Computed values

## SnNi₂Te₃ (P3̄m1, no. 164)
r2SCAN+rVV10 results
remark: metallic, and in good metals electrons carry most of the heat
ratio of bulk to shear moduli (K/G): 2.17
longitudinal acoustic velocity: 3.35 km/s
shear wave velocity: 1.79 km/s
average sound velocity: 2.00 km/s
Debye temperature θD: 211 K
amorphous limit of the lattice thermal conductivity: 0.49 W/(m K)

## Al₄Rh₂Co (P4/mmm, no. 123)
DFT (r2SCAN) results
remark: metallic, and in good metals electrons carry most of the heat
ratio of bulk to shear moduli (K/G): 2.16
longitudinal acoustic velocity: 6.43 km/s
shear wave velocity: 3.44 km/s
average sound velocity: 3.84 km/s
Debye temperature θD: 473 K
amorphous limit of the lattice thermal conductivity: 1.3 W/(m K)

## Mg2Al3MoS8 (R-3m)
DFT (r2SCAN) results
ratio of bulk to shear moduli (K/G): 2.31
longitudinal acoustic velocity: 6.80 km/s
shear wave velocity: 3.57 km/s
average sound velocity: 3.99 km/s
Debye temperature θD: 443 K
amorphous limit of the lattice thermal conductivity: 1.1 W/(m K)

## TiAsS (Immm)
DFT (r2SCAN) results
remark: metallic, and in good metals electrons carry most of the heat
ratio of bulk to shear moduli (K/G): 1.43
longitudinal acoustic velocity: 6.43 km/s
shear wave velocity: 3.87 km/s
average sound velocity: 4.28 km/s
Debye temperature θD: 497 K
amorphous limit of the lattice thermal conductivity: 1.2 W/(m K)

## AlWSi (P3₂12, no. 153)
DFT (r2SCAN) results
remark: metallic, and in good metals electrons carry most of the heat
ratio of bulk to shear moduli (K/G): 1.48
longitudinal acoustic velocity: 6.48 km/s
shear wave velocity: 3.86 km/s
average sound velocity: 4.28 km/s
Debye temperature θD: 526 K
amorphous limit of the lattice thermal conductivity: 1.4 W/(m K)

## Ga₄AgPt₃Sr₂ (P4̄m2, no. 115)
DFT (r2SCAN) results
remark: metallic, and in good metals electrons carry most of the heat
ratio of bulk to shear moduli (K/G): 4.28
longitudinal acoustic velocity: 3.66 km/s
shear wave velocity: 1.55 km/s
average sound velocity: 1.75 km/s
Debye temperature θD: 191 K
amorphous limit of the lattice thermal conductivity: 0.51 W/(m K)

## La3ScO6 (Cmc21)
DFT (r2SCAN) results
ratio of bulk to shear moduli (K/G): 2.52
longitudinal acoustic velocity: 5.61 km/s
shear wave velocity: 2.86 km/s
average sound velocity: 3.20 km/s
Debye temperature θD: 376 K
amorphous limit of the lattice thermal conductivity: 0.98 W/(m K)

## TbB₆ (Pm3̄m, no. 221)
DFT (r2SCAN) results
remark: metallic, and in good metals electrons carry most of the heat
ratio of bulk to shear moduli (K/G): 1.98
longitudinal acoustic velocity: 7.49 km/s
shear wave velocity: 4.11 km/s
average sound velocity: 4.58 km/s
Debye temperature θD: 639 K
amorphous limit of the lattice thermal conductivity: 1.9 W/(m K)
lab value: Debye temperature = 690 K

## InTi5S8 (C2/m)
DFT (r2SCAN) results
ratio of bulk to shear moduli (K/G): 1.62
longitudinal acoustic velocity: 5.48 km/s
shear wave velocity: 3.19 km/s
average sound velocity: 3.54 km/s
Debye temperature θD: 396 K
amorphous limit of the lattice thermal conductivity: 0.93 W/(m K)

## chalcopyrite InCuS₂ (I4̄2d, no. 122)
DFT (r2SCAN) results
ratio of bulk to shear moduli (K/G): 2.70
longitudinal acoustic velocity: 4.81 km/s
shear wave velocity: 2.39 km/s
average sound velocity: 2.69 km/s
Debye temperature θD: 289 K
amorphous limit of the lattice thermal conductivity: 0.70 W/(m K)
lab value: Debye temperature = 273 K (T -> 0 K)

## C₃H₄N₃ORbS₃ (P1̄, no. 2)
r2SCAN+rVV10 results
ratio of bulk to shear moduli (K/G): 2.40
longitudinal acoustic velocity: 3.63 km/s
shear wave velocity: 1.88 km/s
average sound velocity: 2.10 km/s
Debye temperature θD: 260 K
amorphous limit of the lattice thermal conductivity: 0.71 W/(m K)

## HgCa₃ (Pnma, no. 62)
DFT (r2SCAN) results
remark: metallic, and in good metals electrons carry most of the heat
ratio of bulk to shear moduli (K/G): 2.28
longitudinal acoustic velocity: 3.22 km/s
shear wave velocity: 1.69 km/s
average sound velocity: 1.89 km/s
Debye temperature θD: 172 K
amorphous limit of the lattice thermal conductivity: 0.34 W/(m K)

## CaSrB₁₂ (P4/mmm, no. 123)
DFT (r2SCAN) results
remark: metallic, and in good metals electrons carry most of the heat
ratio of bulk to shear moduli (K/G): 1.47
longitudinal acoustic velocity: 9.97 km/s
shear wave velocity: 5.96 km/s
average sound velocity: 6.60 km/s
Debye temperature θD: 903 K
amorphous limit of the lattice thermal conductivity: 2.6 W/(m K)

## Al₂MnTi₅ (I4/mmm, no. 139)
DFT (r2SCAN) results
remark: metallic, and in good metals electrons carry most of the heat
ratio of bulk to shear moduli (K/G): 1.91
longitudinal acoustic velocity: 6.05 km/s
shear wave velocity: 3.36 km/s
average sound velocity: 3.74 km/s
Debye temperature θD: 444 K
amorphous limit of the lattice thermal conductivity: 1.1 W/(m K)

## Pd₄IrY₅ (P4/mmm, no. 123)
DFT (r2SCAN) results
remark: metallic, and in good metals electrons carry most of the heat
ratio of bulk to shear moduli (K/G): 3.03
longitudinal acoustic velocity: 4.21 km/s
shear wave velocity: 2.01 km/s
average sound velocity: 2.27 km/s
Debye temperature θD: 244 K
amorphous limit of the lattice thermal conductivity: 0.60 W/(m K)

## Zr₈O₃N (C2/m, no. 12)
DFT (r2SCAN) results
remark: metallic, and in good metals electrons carry most of the heat
ratio of bulk to shear moduli (K/G): 1.72
longitudinal acoustic velocity: 6.70 km/s
shear wave velocity: 3.84 km/s
average sound velocity: 4.27 km/s
Debye temperature θD: 502 K
amorphous limit of the lattice thermal conductivity: 1.3 W/(m K)

## Rb2WO4 (C2/m)
DFT (r2SCAN) results
ratio of bulk to shear moduli (K/G): 2.84
longitudinal acoustic velocity: 2.96 km/s
shear wave velocity: 1.45 km/s
average sound velocity: 1.63 km/s
Debye temperature θD: 177 K
amorphous limit of the lattice thermal conductivity: 0.44 W/(m K)

## ScOBr (Pmmn, no. 59)
r2SCAN+rVV10 results
ratio of bulk to shear moduli (K/G): 1.53
longitudinal acoustic velocity: 4.36 km/s
shear wave velocity: 2.58 km/s
average sound velocity: 2.85 km/s
Debye temperature θD: 312 K
amorphous limit of the lattice thermal conductivity: 0.71 W/(m K)

## Cs₂SiTe₂S (C2/m, no. 12)
r2SCAN+rVV10 results
ratio of bulk to shear moduli (K/G): 2.04
longitudinal acoustic velocity: 2.21 km/s
shear wave velocity: 1.20 km/s
average sound velocity: 1.34 km/s
Debye temperature θD: 116 K
amorphous limit of the lattice thermal conductivity: 0.22 W/(m K)

## ZrMnZnS₄ (Imma, no. 74)
DFT (r2SCAN) results
ratio of bulk to shear moduli (K/G): 2.43
longitudinal acoustic velocity: 5.45 km/s
shear wave velocity: 2.81 km/s
average sound velocity: 3.15 km/s
Debye temperature θD: 343 K
amorphous limit of the lattice thermal conductivity: 0.82 W/(m K)

## In₃TiSc₁₂ (P4/mmm, no. 123)
DFT (r2SCAN) results
remark: metallic, and in good metals electrons carry most of the heat
ratio of bulk to shear moduli (K/G): 1.62
longitudinal acoustic velocity: 5.31 km/s
shear wave velocity: 3.09 km/s
average sound velocity: 3.43 km/s
Debye temperature θD: 358 K
amorphous limit of the lattice thermal conductivity: 0.79 W/(m K)

## wurtzite-stannite Cu2HgGeS4 (Pmn21)
DFT (r2SCAN) results
ratio of bulk to shear moduli (K/G): 2.58
longitudinal acoustic velocity: 4.56 km/s
shear wave velocity: 2.31 km/s
average sound velocity: 2.58 km/s
Debye temperature θD: 284 K
amorphous limit of the lattice thermal conductivity: 0.69 W/(m K)

## BaSbF (P21/m)
r2SCAN+rVV10 results
remark: metallic, and in good metals electrons carry most of the heat
ratio of bulk to shear moduli (K/G): 2.31
longitudinal acoustic velocity: 3.60 km/s
shear wave velocity: 1.89 km/s
average sound velocity: 2.11 km/s
Debye temperature θD: 205 K
amorphous limit of the lattice thermal conductivity: 0.44 W/(m K)

## LaCaSr₂Se₄ (P2/m, no. 10)
r2SCAN+rVV10 results
remark: metallic, and in good metals electrons carry most of the heat
ratio of bulk to shear moduli (K/G): 1.62
longitudinal acoustic velocity: 4.54 km/s
shear wave velocity: 2.64 km/s
average sound velocity: 2.93 km/s
Debye temperature θD: 286 K
amorphous limit of the lattice thermal conductivity: 0.59 W/(m K)